DFT results

formula & case & functional & shortest adsorbate-surface N(ads)···H(surf) contact (non-bonded) [Å] & maximum adsorption-induced N–N bond length change [Å] \\
\hline
N2 adsorbed on α-cristobalite SiO2(101) with 4.9 Si-CH3 per nm² & coverage 0.61 per nm², intact & r2SCAN+rVV10 & 2.88 & 0.000 \\